Formula	Symmetry	Functional	Result
Rb2B10O14(OH)4·H2O	#2	r²SCAN shifted to the HSE06 gap	refractive index n_a at 589 nm 1.50; refractive index for 589 nm light polarised at an angle of 4° to the b-axis 1.52; refractive index approximately perpendicular to (001) at a wavelength of 589 nm 1.56
K3Ce3ThSe8	R-3m	r²SCAN+rVV10 shifted to the HSE06 gap	n_⊥c (λ = 589 nm) 2.19; refractive index along the c axis at 589 nm 2.03